First-principles data

formula; symmetry; method; electric field gradient Vzz at Nb [×10²¹ V/m²]; asymmetry parameter of the electric field gradient at Nb; modulus of the niobium nuclear quadrupole coupling e²Qq/h [MHz]; highest Nb NQR frequency [MHz]; electric field gradient Vzz at V [×10²¹ V/m²]; asymmetry parameter of the electric field gradient at V
Nb2V3Si; P6_3/mmc, no. 194; r2SCAN meta-GGA; -3.44; 0.00; 26.6; 4.44; -0.90; 0.30